DFT results

BEEF-vdW run on Ta2HfW5 (P-4m2) finished: calculated electronic band gap = 0.0 eV
M05-2X run on YAlN2 (C2/m) finished: calculated electronic band gap = 5.5 eV
HISS run on orthorhombic TiNb2CoIr2Al6 (Cmmm) finished: calculated electronic band gap = 0.0 eV
HSE run on orthorhombic tungsten dioxydifluoride (Pmc2_1) finished: calculated electronic band gap = 3.8 eV